Simulation summary

formula & space group & system & method & remark & substitution energy [eV] \\
\hline
BaAg2BSe4 & I-42m & C substituting for B, 1 in 4 & DFT (PBEsol) & - & 2.4 \\
NiNbSi & P4/nmm & point defect In_Si, 1 of 8 replaced & N12 & doubtful: it includes the strain energy of another functional's geometry & 3.3 \\
α-bismuth telluride & - & point defect I_Te (3-fold site), 1 of 21 replaced & rev-vdW-DF2 & doubtful & -0.3 \\
Hf4ZrCN4 & I4mm & O substituting for N (site 1 of 4), 1 in 20 & HSE06 hybrid DFT & doubtful: it includes the strain energy of another functional's geometry & -1.1 \\
GaIn₄ScN₆ & P3 & point defect Al_In (site 1 of 2), 1 of 12 replaced & r2SCAN meta-GGA & - & -2.9 \\
PtIrCaSi₂ & Cmme & point defect Ru_Ir, 1 of 6 replaced & r2SCAN+SOC & doubtful: it includes the strain energy of another functional's geometry & 0.5 \\
HfSrP₂O₈ & C2/m & point defect Ge_P, 1 of 6 replaced & HSE06 hybrid DFT & - & 5.3 \\
Sn₂TaS₄Se₂ & - & point defect Cl_S (next to 3 Sn) in a sheet, 1 of 12 replaced & WC & doubtful: it includes the strain energy of another functional's geometry & -0.7 \\